Pb3Pt3Se5Te [P3m1, No. 156] by r2SCAN -> theoretical density 9.890 g/cm3, mean nearest-neighbour distance 2.750 angstrom, lattice parameter a 3.827 angstrom, c 22.89 angstrom, ⟨d_NN⟩ (Pt site, 6-fold coordination) 2.617 angstrom
BiOF [R-3m, No. 166] by PBEsol -> theoretical density 8.824 g/cm3, mean nearest-neighbour distance 2.325 angstrom, lattice parameter a 3.967 angstrom, c 20.21 angstrom, ⟨d_NN⟩ (Bi site, 8-fold coordination) 2.465 angstrom; vs experiment: BiOF (zavaritskite, P4/nmm): density = 9.21 g/cm³ (calculated from X-ray cell)
Cu7Ti [P-6m2, No. 187] by r2SCAN -> theoretical density 8.423 g/cm3, mean nearest-neighbour distance 2.551 angstrom, lattice parameter a 5.146 angstrom, c 4.235 angstrom, ⟨d_NN⟩ (Ti site, 12-fold coordination) 2.588 angstrom
Co2WHf3Ge3 [Amm2, No. 38] by PBEsol -> theoretical density 12.65 g/cm3, mean nearest-neighbour distance 2.517 angstrom, lattice parameter a 3.648 angstrom, lattice parameter b 11.20 angstrom, c 6.777 angstrom, ⟨d_NN⟩ (Hf site, 11-fold coordination) 2.855 angstrom
ordered GeHgS1.5Te0.5 [Cm, No. 8] by PBEsol -> theoretical density 7.129 g/cm3, mean nearest-neighbour distance 2.514 angstrom, lattice parameter a 13.17 angstrom, lattice parameter b 3.972 angstrom, c 7.042 angstrom, conventional unit-cell parameter β 103.2 deg
ordered Mg0.4Hg0.4Zn0.2Te [I-4m2, No. 119] by PBEsol -> theoretical density 5.842 g/cm3, mean nearest-neighbour distance 2.756 angstrom, lattice parameter a 4.530 angstrom, ⟨d_NN⟩ (Mg site, 4-fold coordination) 2.782 angstrom
HoLiRb2F6 [Fm-3m, No. 225] by PBEsol -> theoretical density 4.926 g/cm3, mean nearest-neighbour distance 2.282 angstrom, lattice parameter a 8.508 angstrom, ⟨d_NN⟩ (Li site, 6-fold coordination) 2.092 angstrom
ordered Ge0.5Si3.5C [Imm2, No. 44] by PBEsol -> theoretical density 3.142 g/cm3, mean nearest-neighbour distance 2.082 angstrom, lattice parameter a 3.442 angstrom, lattice parameter b 18.38 angstrom, c 4.899 angstrom, ⟨d_NN⟩ (Ge site, 4-fold coordination) 2.328 angstrom